Simulation summary

| Crystal | Symmetry | Method | Result |
|---|---|---|---|
| NiRuP4 | P2/m | DFT-r2SCAN | mean atoms-in-molecules (AIM) basin volume for Ni 10.3 Å3; mean atoms-in-molecules (AIM) basin volume for Ru 14.3 Å3; mean atoms-in-molecules (AIM) basin volume for P 15.3 Å3 |
| Sc₈PTe₃Se₃ | No. 166 | DFT-r2SCAN | mean atoms-in-molecules (AIM) basin volume for Sc 14.0 Å3; mean atoms-in-molecules (AIM) basin volume for P 28.2 Å3; mean atoms-in-molecules (AIM) basin volume for Te 39.3 Å3; mean atoms-in-molecules (AIM) basin volume for Se 31.8 Å3 |
| Au₂GeBi | No. 160 | DFT-r2SCAN | mean atoms-in-molecules (AIM) basin volume for Au 24.2 Å3; mean atoms-in-molecules (AIM) basin volume for Ge 16.1 Å3; mean atoms-in-molecules (AIM) basin volume for Bi 26.2 Å3 |
| CaAgZnSn₂ | No. 119 | DFT-r2SCAN | mean atoms-in-molecules (AIM) basin volume for Ca 16.1 Å3; mean atoms-in-molecules (AIM) basin volume for Ag 23.6 Å3; mean atoms-in-molecules (AIM) basin volume for Zn 18.7 Å3; mean atoms-in-molecules (AIM) basin volume for Sn 30.9 Å3 |
| Zr₆C₅ | No. 151 | DFT-r2SCAN | mean atoms-in-molecules (AIM) basin volume for Zr 13.7 Å3; mean atoms-in-molecules (AIM) basin volume for C 15.1 Å3 |
| Ca₃Mn₂Si₄O₁₄ | No. 15 | r²SCAN+U | mean atoms-in-molecules (AIM) basin volume for Ca 12.3 Å3; mean atoms-in-molecules (AIM) basin volume for Mn 8.1 Å3; mean atoms-in-molecules (AIM) basin volume for Si 2.8 Å3; mean atoms-in-molecules (AIM) basin volume for O 14.8 Å3 |
| Hf10C9 | C2/c | DFT-r2SCAN | mean atoms-in-molecules (AIM) basin volume for Hf 12.3 Å3; mean atoms-in-molecules (AIM) basin volume for C 14.1 Å3 |
| Ce₃RuSn₆ | No. 63 | DFT-r2SCAN | mean atoms-in-molecules (AIM) basin volume for Ce 23.1 Å3; mean atoms-in-molecules (AIM) basin volume for Ru 22.3 Å3; mean atoms-in-molecules (AIM) basin volume for Sn 29.3 Å3 |